Crystal  Space group  Functional  Optical reflectivity R at 450 nm [%]  Optical reflectivity R at 550 nm [%]  Optical reflectivity R at 633 nm [%]  Optical reflectivity R at 650 nm [%]
Ge4 Ho4 In1 Ni2  C2/m, #12  r2SCAN meta-GGA  47  50  51  51
La8CuSi2  C2/m  r2SCAN meta-GGA  56  60  61  62
Al4 Au1 Pd1 Sr2  Amm2, #38  r2SCAN meta-GGA  46  43  51  53
NbSe4  P4/mcc  r2SCAN meta-GGA  40  36  37  36
Au2 Ni1 Zn1  P4mm, #99  r2SCAN meta-GGA  54  59  62  62
Cu8 Mg1 Y3  R3m, #160  r2SCAN meta-GGA  49  57  61  62
Cu1 Ge4 Hf4  C2/m, #12  r2SCAN meta-GGA  47  48  49  50
Co1 Er1 Ge2  Cmcm, #63  r2SCAN meta-GGA  41  38  42  44
C1 S1 Sc4 Se2  P2/m, #10  r2SCAN meta-GGA  30  29  26  26
Mo1 Nb3 Ta2  Cmmm, #65  r2SCAN meta-GGA  55  54  55  55
Al5 Ir6 Sc1  Immm, #71  r2SCAN meta-GGA  42  44  46  46
Sc1 Tc3 W2  P4/mmm, #123  r2SCAN meta-GGA  63  62  65  64
N1 P3 Se4 Y8  R-3m, #166  r2SCAN meta-GGA  25  15  16  19
Au2 Ca2 Sn1  Immm, #71  r2SCAN meta-GGA  58  63  68  69
LaIn6Bi  Cmmm  r2SCAN meta-GGA  72  73  77  78
Au7 Rh1  Fm-3m, #225  r2SCAN meta-GGA  61  65  73  74
Au3 Zn4  R-3m, #166  r2SCAN meta-GGA  55  77  82  83
As1 Mn1 Ti1  P-62m, #189  r2SCAN meta-GGA  47  50  53  53
Au1 Pd1 S2  R-3m, #166  r2SCAN meta-GGA  41  41  45  45
La2NiGa10  I4/mmm  r2SCAN meta-GGA  59  62  63  63
B2 Co2 Pr1  I4/mmm, #139  r2SCAN meta-GGA  41  50  53  53
Ag3 Pt1  Pm-3m, #221  r2SCAN meta-GGA  45  59  64  65
Cu2 Ni1 Rh1  C2/m, #12  r2SCAN meta-GGA  61  65  67  68
ordered Hf0.5Ti0.5Sb0.5As0.5  P-3m1, #164  r2SCAN meta-GGA  48  46  49  48